Calculated properties

R-3m PtCoO2(0001) on R-3 MnTiO3(0001) by r²SCAN+rVV10 (remark: this method failed a lab check: work of separation) -> ideal work of separation 2.96 J/m²
tetragonal InGaP₂ (112) [zincblende (110)]/cubic InSb (110) interface by r²SCAN+rVV10 -> ideal work of separation 0.706 J/m², minimum interfacial distance 2.56 Å, interface dipole barrier 0.282 eV
Fm-3m Ag(100) on Immm Na2PtO2(011), fit 4 by r²SCAN+rVV10 (remark: this method failed a lab check: work of separation) -> ideal work of separation 0.661 J/m²
Mg(OH)2 on Bi2Se3 by r²SCAN+rVV10 (remark: unreliable, as it has next to no gap) -> interface binding energy 12.6 meV/Å², interlayer distance d 2.43 Å, interfacial dipole step ΔV -0.329 eV
R-3m Sb2Te2Se(0001) on Cmc21 ZrGeTe4(010) by r²SCAN+rVV10 -> ideal work of separation 0.209 J/m², minimum interfacial distance 3.53 Å, interface dipole barrier -0.0913 eV
Fm-3m LuS(100) on R-3m NaErS2(10-14) by r²SCAN+rVV10 with HSE06 band edges (remark: this method failed a lab check: a barrier's change between two metals on one substrate; 4f levels left out) -> n-SBH 0.209 eV, p-SBH 2.93 eV
hexagonal InGaO₃ (0001) deposited on tetragonal YPO₄ (100) by r²SCAN+rVV10 with HSE06 band edges -> valence band step from YPO₄ to InGaO₃ 0.0700 eV, conduction band step from YPO₄ to InGaO₃ -4.50 eV
hcp Os (101̄0)/α-W (110) interface, lattice match 2 by r²SCAN+rVV10 -> ideal work of separation 6.48 J/m², minimum interfacial distance 2.51 Å, Φ(Os) − Φ(W) 0.156 eV
tetragonal TiAlN₂ (001) [rock salt (100)]/ferroelectric orthorhombic ZrO₂ (110) interface by r²SCAN+rVV10 -> minimum interfacial distance 1.89 Å, interface dipole barrier -0.968 eV
hexagonal SrAgP (0001) deposited on TiO₂ (100) [P4₂/mnm], lattice match 2 by r²SCAN+rVV10 with HSE06 band edges -> valence band step from TiO₂ to SrAgP 3.19 eV, conduction band step from TiO₂ to SrAgP 0.757 eV
hexagonal LaCu₂ (101̄1)/tetragonal MoSi₂ (101) interface by r²SCAN+rVV10 -> ideal work of separation 2.84 J/m², minimum interfacial distance 2.21 Å, Φ(LaCu₂) − Φ(MoSi₂) -1.96 eV
cubic NbN (100) deposited on cubic Rb₂O (100) by r²SCAN+rVV10 with HSE06 band edges (remark: this method failed a lab check: a barrier's change between two metals on one substrate) -> n-SBH 2.10 eV, p-SBH 0.649 eV
cubic YMg (110)/cubic CdTe (110) interface by r²SCAN+rVV10 -> minimum interfacial distance 2.89 Å, interface dipole barrier -0.445 eV
cubic SrTe (100) deposited on trigonal SiO₂ (011̄1) by r²SCAN+rVV10 with HSE06 band edges -> valence band step from SiO₂ to SrTe 3.79 eV, conduction band step from SiO₂ to SrTe -1.87 eV
orthorhombic Y₃Ge₅ (011)/tetragonal ZnSnP₂ (100) interface by r²SCAN+rVV10 (remark: this method failed a lab check: work of separation) -> ideal work of separation 1.21 J/m²
TeO₂ (101)/Ag (111) interface by r²SCAN+rVV10 -> equilibrium interfacial distance d0 2.39 Å